{"formula": "low-cristobalite SiO2 (101) facet terminated by single silanols at 4.9/nm²", "case": "C atom (in C6H18Cl2GeSbSi2; bonded to 3 H and Si; one of 6 alike) of the adsorbed product of the step O-GeCl3* + Sb(SiMe3)3 → O-GeCl2(Sb(SiMe3)2)* + SiMe3Cl (earlier: GeCl4 binds at O-H and loses Cl as HCl), coverage 0.61 per nm²", "xc": "r2SCAN ΔSCF on r2SCAN+rVV10 geometries", "remark": "not checked against measurements; the product may have lower forms; less sure, as electrons probably drifted into a level that the hole pulls down", "core-level C 1s binding-energy shift (relative to C bonded to 3 H and Si in gaseous Sb(SiMe3)3) [eV]": 0.16, "final-state (screening) part of the C 1s shift (relative to C bonded to 3 H and Si in gaseous Sb(SiMe3)3) [eV]": -0.45}